DFT results

## gaseous Cu(hfac)2(NH2Me), hfac: hexafluoroacetylacetonato
PBE0-D3(BJ) results
smallest Cu-O interatomic distance, central atom to ligand: 1.938 Å
largest Cu-O separation between central Cu and a ligand O: 2.183 Å
d_Cu-N (central atom-ligand bond): 2.016 Å
intrinsic atomic orbital (IAO) charge of the central Cu atom: 1.30 e
Bader charge of the central Cu atom: 1.27 e

## gaseous [Cu(OH)]2
PBE0-D3(BJ) results
smallest Cu-O interatomic distance, central atom to ligand: 1.758 Å
largest Cu-O separation between central Cu and a ligand O: 1.880 Å
intrinsic atomic orbital (IAO) charge of the central Cu atom: 0.63 e
Bader charge of the central Cu atom: 0.62 e
spacing between the two central atoms: 2.392 Å